1. TaNb2VN4 [P3m1, No. 156]: GGA-PBEsol formation energy per atom -1.30 eV atom⁻¹
2. Ca3Ni2Ga3 [P-1], neutral Ga-on-Ni antisite, 32-atom cell: r²SCAN average displacement of first-nearest-neighbor atoms away from the defect site 0.078 Å, largest displacement magnitude among host-lattice atoms 0.302 Å
3. FeTeO3F(001) [P21/c, No. 14], t_film = 12.3 Å: r²SCAN+rVV10 (remark: not the ground state) electron affinity 4.90 eV
4. Cu3PSSe3 [Cm, No. 8], substitutional bismuth on the selenium site (site 1 of 2), substituted fraction x = 1/12: HSE theoretical largest energy gap near the Fermi level 0.245 eV, theoretical gap between the highest occupied and lowest unoccupied levels 0.000 eV
5. SrPdInGa3 [Cmcm, No. 63]: r²SCAN mean nearest-neighbour (NN) separation for gallium 2.709 Å
6. BeAg2SnS4 [I-42m], Bi substituting for Sn, 1 in 4: PET-MAD-S 1.6 (machine-learned potential) ΔE_sub 1.26 eV
7. Pd6Ge2As(10-10) [P-62m, No. 189], t_film = 17.8 Å: HSE03 theoretical energy gap 0.00 eV
8. Hg2Mg2Zn2SSe5 [Cm, No. 8]: GGA-PBEsol CBM effective mass 0.09 m_e
9. HfZrCTe [P-3m1, No. 164], substitutional tantalum on the hafnium site, substituted fraction x = 1/8: BEEF-vdW mean density of states in a window of roughly ±0.4 eV centred on EF 0.290 states/eV per atom
10. MoCuAl2 [Cmmm], neutral Al vacancy, 32-atom cell: r²SCAN+rVV10 mean density of states in a window of roughly ±0.4 eV centred on EF 0.409 states/eV per atom
11. InGa2AlO6(11-20) [R-3, No. 148], t_film = 7.8 Å: TM (remark: doubtful: it includes the strain energy of another functional's geometry) surface energy per unit area 1.48 J/m^2
12. Mg3Y3PtSi2 [P-62m]: r²SCAN lattice parameter along the a axis 7.232 Å, c 4.245 Å, crystal density 5.103 g/cm^3, average nearest-neighbor distance 2.844 Å, min. internuclear distance 2.744 Å
13. Au3GaAl2 [P21/m], neutral Al-on-Ga antisite, 24-atom cell: SCAN+rVV10 mean density of states in a window of roughly ±0.4 eV centred on EF 0.258 states/eV per atom
14. Sr3IrN3 [P63/m], O substituting for N, 1 in 12: r²SCAN ΔE_sub -2.85 eV
15. TaV2Pt [Ama2, No. 40]: AM05 (remark: doubtful: it includes the strain energy of another functional's geometry) formation energy per atom -0.41 eV atom⁻¹
16. UNCl [P4/nmm, No. 129], substitutional sulfur on the nitrogen site, substituted fraction x = 1/8: OFR2 (remark: doubtful) mean density of states in a window of roughly ±0.4 eV centred on EF 0.925 states/eV per atom, spin polarization near the Fermi level 97.76 %
17. Fe2Ga2S5 [P63/mmc, No. 194]: r²SCAN (remark: not the ground state) mean density of states in a window of roughly ±0.4 eV centred on EF 0.485 states/eV per atom, spin polarization near the Fermi level -95.50 %, maximum atom-resolved spin moment 3.547 μB
18. InAl3As3Sb [Pm, No. 6], neutral indium-site vacancy, cell size N_atoms = 32: r²SCAN average displacement of first-nearest-neighbor atoms away from the defect site -0.269 Å, largest displacement magnitude among host-lattice atoms 0.397 Å
19. Co2Pd3Ni(11-20) [P3m1, No. 156], t_film = 5.3 Å: GGA-PBEsol mean density of states in a window of roughly ±0.2 eV centred on EF 1.431 states/eV per atom, spin polarization near the Fermi level -57.38 %, maximum atom-resolved spin moment 2.003 μB
20. Co2Pt3Cu [P4/mmm, No. 123]: r²SCAN mean density of states in a window of roughly ±0.2 eV centred on EF 0.675 states/eV per atom, spin polarization near the Fermi level -54.17 %, maximum atom-resolved spin moment 2.150 μB
21. ZrCr6Ge6(10-11) [P6/mmm, No. 191], t_film = 3.8 Å: DFT-LDA (remark: doubtful: it includes the strain energy of another functional's geometry) surface energy per unit area 1.77 J/m^2
22. Cu5Ge [C2/m, No. 12], neutral copper-site vacancy (site 1 of 3), 36-atom host supercell, Cu-rich regime: GGA-PBEsol formation energy E_f 0.96 eV
23. RbCdBiBr5Cl [P1]: PET-OMAD-S (machine-learned potential) formation energy per atom -1.17 eV atom⁻¹
24. GdNi4In [F-43m]: SevenNet-0 (machine-learned potential) volume 14.7 Å³/atom